Simulation summary

Calculations on La2CuGaS5 (Cmc21) with r²SCAN yield a hole mass (along a) of 0.62 m_e, a hole mass (along c) of 2.8 m_e and a hole mass (along b) of 8.5 m_e. With r²SCAN, we obtain for tetragonal Ba2MgZn3Al4 (P-4m2, no. 115) an absorption of a small sphere in water (400 to 700 nm) of 16 μm²/μm³ and an absorption of a small sphere in water (700 to 1350 nm) of 7.1 μm²/μm³. Calculations on hexagonal Pd3Au3InAl2 (P-62m, no. 189) with r²SCAN yield an interband ε2 (3 eV) of 9.9 and an interband ε2 (5 eV) of 6.7. With r2SCAN+rVV10, we obtain for Cu2TiF8 (C2/m) an electron mass (at 4° from a) of 24 m_e. Calculations on tetragonal UCoAs2 (P4/nmm, no. 129) with r²SCAN yield a site moments (U) of 2.00 μB and a site moments (Co) of -1.52 μB. Calculations on monoclinic RbSrAsS4 (P2_1/m, no. 11) with r2SCAN+rVV10 yield a distance to the next valence band of 0.07 eV. With r²SCAN, we obtain for SrMnGa3 (Pm-3m) (remark: metallic, and in good metals electrons carry most of the heat) a bulk over shear modulus of 1.54, a longitudinal sound speed of 4.42 km/s, a transverse sound speed of 2.61 km/s, a mean sound speed of 2.89 km/s, a Debye temperature of 311 K and a minimum lattice thermal conductivity of 0.70 W/(m K). With r²SCAN, we obtain for orthorhombic La4Cu5As8 (Amm2, no. 38) a resistivity times mean free path along worst axis of 448 ×10⁻¹⁶ Ω m². With r²SCAN, we obtain for cubic Gd2AgHg (Fm-3m, no. 225) an interband ε2 (0.5 eV) of 53, an interband ε2 (0.75 eV) of 40, an interband ε2 (1 eV) of 34, an interband ε2 (1.25 eV) of 23, an interband ε2 (1.5 eV) of 15 and an interband ε2 (2 eV) of 13. With r²SCAN, we obtain for orthorhombic Sr2PbGe2 (Cmmm, no. 65) a nearest neighbours (Ge–Ge) of 2.50 Å, a nearest neighbours (Pb–Ge) of 3.10 Å and a nearest neighbours (Sr–Ge) of 3.27 Å. With r²SCAN, we obtain for tetragonal LaCo2C2 (I4/mmm, no. 139) an energy of formation of -0.14 eV per atom. With r²SCAN, we obtain for monoclinic CsAgBeF4 (P2_1/m, no. 11) a hole mass (along a) of 1.1 m_e and a hole mass (along b) of 43 m_e.